DFT results

orthorhombic Ga3PAs2(1 0 0) slab (space group Imm2), 3.9 Å film; DFT (PBE) (remark: doubtful: it includes the strain energy of another functional's geometry); E_surf: 0.5 J/m2
trigonal ordered CdSe0.5Te0.5(11-20) slab (space group P3m1), 11.0 Å film; MACE-MPA-0 (machine-learned potential); E_surf: 0.2 J/m2
MgPb3 (space group P-6m2), (11-20) surface, 7.0 Å film; PET-OMAD-S (machine-learned potential); E_surf: 0.4 J/m2
SnGeTe2 (space group Cm), (010) surface, 8.6 Å film; r2SCAN meta-GGA; E_surf: 0.2 J/m2
tetragonal HfGa2(0 0 1) slab (space group I4_1/amd), 12.6 Å film; PET-OMAD-S (machine-learned potential); E_surf: 1.4 J/m2
rock-salt titanium nitride(0 0 1) slab (space group Fm-3m), 6.4 Å film; revPBE (remark: doubtful: it includes the strain energy of another functional's geometry); E_surf: 1.0 J/m2
orthorhombic K2Au2GeSe4(0 1 0) slab (space group Fddd), 14.0 Å film; DFT (PBE); E_surf: 0.1 J/m2
orthorhombic PtNiGe2(1 0 0) slab (space group Pmn2_1), 3.6 Å film; DFT (PBEsol); E_surf: 1.2 J/m2
Heusler MnCo2Sb(1 1 0) slab, 8.4 Å film; MACE-MPA-0 (machine-learned potential); E_surf: 1.1 J/m2
C54 titanium digermanide(1 0 0) slab, 3.7 Å film; r2SCAN meta-GGA (remark: doubtful: it includes the strain energy of another functional's geometry); E_surf: 1.4 J/m2
KYC4 (space group C2/m), (010) surface, 5.8 Å film; DFT-LDA (remark: doubtful: it includes the strain energy of another functional's geometry); E_surf: 0.9 J/m2
HfNiGeSi (space group P21/m), (010) surface, 5.5 Å film; PET-OMat-S (machine-learned potential); E_surf: 1.5 J/m2
tetrataenite (NiFe), (1 1 0) facet, 8.8 Å film; DFT (PBEsol); E_surf: 2.7 J/m2
9R-zinc sulfide(11-20) slab, 5.7 Å film; PET-MAD-S 1.6 (machine-learned potential); E_surf: 0.6 J/m2
orthorhombic MoPt2(0 0 1) slab (space group Immm), 16.7 Å film; DFT (PBE); E_surf: 2.2 J/m2
orthorhombic RbTlTe(0 1 0) slab (space group Pnma), 10.2 Å film; BLYP+D3(BJ) (remark: doubtful: it includes the strain energy of another functional's geometry); E_surf: 0.4 J/m2
rhombohedral BeSiP2(11-20) slab (space group R3m), 7.2 Å film; DFT (PBEsol); E_surf: 1.1 J/m2
orthorhombic ordered NiGe0.5Si0.5(1 0 0) slab (space group Pmn2_1), 10.2 Å film; SevenNet-0 (machine-learned potential); E_surf: 1.3 J/m2
trigonal LiNiO6I(11-20) slab (space group P312), 9.9 Å film; DFT (PBE); E_surf: 1.2 J/m2
orthorhombic ordered Sn0.5Si0.5O2(1 1 0) slab (space group C222_1), 10.2 Å film; DFT (PBEsol); E_surf: 0.4 J/m2
tetragonal ScVMnCo(1 1 0) slab (space group P4mm), 4.1 Å film; MACE-MPA-0 (machine-learned potential); E_surf: 1.6 J/m2
AuSb2 (space group Pa-3), (001) surface, 13.6 Å film; revPBE (remark: doubtful: it includes the strain energy of another functional's geometry); E_surf: 0.4 J/m2
rhombohedral TaNbCN(11-20) slab (space group R-3m), 4.7 Å film; PET-OMAD-S (machine-learned potential); E_surf: 3.0 J/m2
hexagonal indium nitride(10-10) slab, 9.2 Å film; PET-OMAD-S (machine-learned potential); E_surf: 1.3 J/m2
hexagonal hafnium nitride(11-20) slab (space group P6_3mc), 8.6 Å film; DFT (PBEsol); E_surf: 1.4 J/m2
orthorhombic Mn2FeGe(1 0 0) slab (space group Ama2), 6.2 Å film; DFT (PBEsol) (remark: doubtful); E_surf: 2.1 J/m2
trigonal NiTeSe(11-20) slab (space group P3m1), 5.5 Å film; DFT (PBEsol); E_surf: 0.8 J/m2
cubic titanium carbide(0 0 1) slab, 10.7 Å film; revPBE (remark: doubtful: it includes the strain energy of another functional's geometry); E_surf: 1.5 J/m2 [expt.: TiC (Fm-3m): mean surface energy 1.19 J/m² (face)]
tetragonal PtCu2(0 0 1) slab (space group I4/mmm), 9.8 Å film; MEAM (force field); E_surf: 1.2 J/m2
orthorhombic TiTaSi2(1 0 0) slab (space group Immm), 3.6 Å film; DFT (PBEsol) (remark: doubtful: it includes the strain energy of another functional's geometry); E_surf: 2.3 J/m2
monoclinic CdIn2(0 0 1) slab (space group C2/m), 15.2 Å film; PET-OMAD-S (machine-learned potential) (remark: doubtful); E_surf: 0.4 J/m2
rhombohedral Ga5PAs2Sb2(11-20) slab (space group R3m), 8.2 Å film; SevenNet-0 (machine-learned potential); E_surf: 0.4 J/m2